compound, system, method, remark, result
amorphous Al2O3 film on amorphous InGaZnO4, O atom (bonded to 1 Ga at 1.85 Å and 2 Zn at 1.90 to 1.95 Å; 4.6 Å from the defect's centre; 1.7 Å into the amorphous InGaZnO4 from the interface) at an O vacancy with added N (charge -1; 2.5 Å into the amorphous InGaZnO4 from the interface) in a stack, HSE06 ΔSCF, atoms' shifts narrowly missed their lab check; one small model of the interface; includes a wider rearrangement of the stack, O 1s chemical shift from the average binding energy in the bulk-like region of the amorphous InGaZnO4 in the absence of the defect -0.73 eV
amorphous In-Ga-Zn oxide (In:Ga:Zn = 4:2:3), "O atom (neighbours Ga at 1.89 Å (which has 5 O), In at 2.08 Å (6 O), In at 2.12 Å (6 O); 2.73 Å from the defect) at interstitial H (charge -1; as H on metal; nearest metals In at 1.7 Å, In at 2.4 Å, In at 3.1 Å, Zn at 3.3 Å and Zn at 3.6 Å)", r2SCAN ΔSCF, "not checked against measurements; a learned potential made the glass; usually not the lowest form at this charge; without the cell's charged background, about 0.2 eV higher per unit of positive charge", ΔEB(O 1s) with respect to the pristine-film O average -0.29 eV